DFT-HSE06 gives GaHf₄Zn(101) surface [P4/mcc, #124] (thickness t = 4.0 Å) (remark: doubtful: it includes the strain energy of another functional's geometry) a surface energy per unit area of 1.85 J m⁻². optPBE-vdW gives the (100) surface of CdZnO2 [Pna21] (8.8 Å film) (remark: doubtful: it includes the strain energy of another functional's geometry) a surface energy per unit area of 0.98 J m⁻². HSE06+BSE gives GaH₂K(001) surface [Cmcm, #63] (thickness t = 4.5 Å) an electron–hole binding energy of the lowest direct excitonic state of 1.283 eV and a lowest dipole-allowed exciton energy of 1.022 eV. MS-B86bl predicts that In(Ta)× in Fe₄InTa [F4̄3m, #216] (pure-element reservoirs, 24-atom supercell) has a formation enthalpy of 1.02 eV. PBEsol+SOC predicts that Hf₃RuSZr₃ [P1, #1] has a calculated bandgap of 0.00 eV. SG4 predicts that Ga(In) in orthorhombic perovskite InO₃Y (1-in-8 replacement) (remark: doubtful: it includes the strain energy of another functional's geometry) has a substitution energy of -0.78 eV. HSE06+D3(BJ) predicts that S(Sn)× in S₂Se₂SnTi [P3̄m1, #164] (pure-element reservoirs, 54-atom supercell) (remark: doubtful: it includes the strain energy of another functional's geometry) has a formation enthalpy of 2.50 eV. DFT-PBEsol predicts that Ba3Cu3Si2 [R-3m] has a mean density of states in a window of roughly ±0.4 eV centred on E_F of 0.384 states/eV per atom.